CsBeScSe3 [Cmcm] was studied in r2SCAN+rVV10, where its n(Cs 5p) per atom summed over filled states equals 6.0, its occupied Cs 5p band centre relative to the VBM equals -8.28 eV, its n(Sc 3d) per atom summed over filled states equals 1.6, its n(Se 4p) per atom summed over filled states equals 4.7 and its occupied Se 4p band centre relative to the VBM equals -2.20 eV.